DFT results

compound	symmetry	functional	Hill shear modulus [GPa]	VRH Young's modulus [GPa]	maximum zone-centre vibrational frequency of the computational cell [cm^-1]	ΔH_mix relative to InAl2P2As (Imm2) and InGa2P2As (Imm2) [meV/atom]	Poisson's ratio (Voigt–Reuss–Hill average)	estimated Vickers hardness (empirical correlation) [GPa]
monoclinic AlAsGaInP2	#5	PET-OMAD-S (machine-learned potential)	34.25	88.42	399.2	1.897	0.291	5.172